Computed values

r²SCAN+D3(BJ) predicts that BiSe4V (No. 12) has a density of electronic states g(E) within roughly 0.2 eV on either side of the Fermi level of 0.560 states/eV per atom, a near-E_F spin polarization of 27.00 % and a largest atomic spin magnetic moment of 1.380 Bohr magnetons.
DFT-r2SCAN predicts that AuBaScSe3 (No. 11) has a lattice parameter a of 8.316 Å, a b of 4.117 Å, a lattice parameter c of 9.488 Å, a ρ of 6.589 g/cc, an average nearest-neighbour interatomic distance of 2.762 Å and a β (conventional cell) of 107.0 °.
PET-OMat-S (machine-learned potential) predicts that AgAuRh6Zn4 (No. 139) has a single-crystal elastic constant C44 of 97.15 GPa, a Poisson's ratio (Hill) of 0.344, a longitudinal sound velocity v_l (polycrystalline) of 4.577 km s⁻¹, a transverse wave speed c_T in a polycrystalline solid of 2.234 km s⁻¹ and a Debye temperature Θ_D from the average sound velocity of 305.9 K.
DFT-PBEsol predicts that Ba3MoSe6 (No. 12) has a formation enthalpy of -1.17 eV per atom.
DFT-PBEsol predicts that AgCu5P (No. 123) has a reflectivity at 589 nm of 62.94 %, a refractive index at a wavelength of 589 nm of 1.996, an extinction coefficient k at 589 nm of 3.545, a refractive index at a wavelength of 193 nm of 1.206 and an extinction coefficient k at 193 nm of 1.671.
PET-OMat-S (machine-learned potential) gives Au3Pd4Ta (No. 139) a bulk elastic modulus of 159 GPa.
SevenNet-0 (machine-learned potential) predicts that Co5MnPt4 (No. 83) has a lowest zone-center optical phonon frequency (negative if imaginary) of 53.46 cm^-1.
DFT-HSE06 gives Be4CdSnS6 (P2/m) (remark: doubtful: it relaxed to a cell whose proportions differ from the given one's by over 8%) a formation enthalpy of -0.48 eV per atom.
vdW-DF-cx gives CuFe2MoPt4 (No. 123) a density of electronic states g(E) within roughly 0.2 eV on either side of the Fermi level of 0.664 states/eV per atom, a near-E_F spin polarization of -13.05 % and a largest atomic spin magnetic moment of 2.861 Bohr magnetons.
DFT (LDA) gives CuAu-ordered InGaP2 (P-4m2) (+2.4% biaxial strain in the (001) plane) a hole effective mass (harmonic mean over directions) of 0.139 m₀.
DFT (LDA) gives C6H3Cl3 (C2/c) (at 2 GPa) a calculated E_gap of 3.22 eV.
PET-OMAD-S (machine-learned potential) gives RhV (No. 51) a formation enthalpy of -0.38 eV per atom.